Simulation summary

Within GGA-PBEsol, CdZn6S7 (space group R3m) is found to have a hole conductivity effective mass (directional harmonic mean) of 0.554 m₀.
Within mBEEF, VNIBr3 (space group P-1) is found to have a hole conductivity effective mass (directional harmonic mean) of 1.270 m₀.
Within GGA-PBEsol, MgHgZn2Te4 (space group P3m1) is found to have a hole conductivity effective mass (directional harmonic mean) of 0.154 m₀, a modulus of rigidity (Hill average) of 16.29 GPa, an E_Hill of 43.42 GPa, a C11 of 65.81 GPa and a C12 of 32.45 GPa.
ordered BaSe0.8Te0.2 (space group Immm) was studied in rev-vdW-DF2, where its hole conductivity effective mass (directional harmonic mean) equals 0.431 m₀.
Within LDA+SOC, GaAlS3 (space group Cc) is found to have a hole conductivity effective mass (directional harmonic mean) of 1.376 m₀.
SrAl2Ga2S7 (space group P-1) was studied in GGA-PBEsol (remark: doubtful), where its hole conductivity effective mass (directional harmonic mean) equals 1.011 m₀.
SrGa4S7 (space group C2/c) was studied in r²SCAN (remark: doubtful), where its hole conductivity effective mass (directional harmonic mean) equals 1.200 m₀.
KAg2Cl3 (space group Immm) was studied in GAM, where its hole conductivity effective mass (directional harmonic mean) equals 1.381 m₀, its modulus of rigidity (Hill average) equals 6.27 GPa, its E_Hill equals 17.20 GPa, its Poisson's ratio (Hill) equals 0.371 and its polycrystalline P-wave velocity equals 2.919 km/s.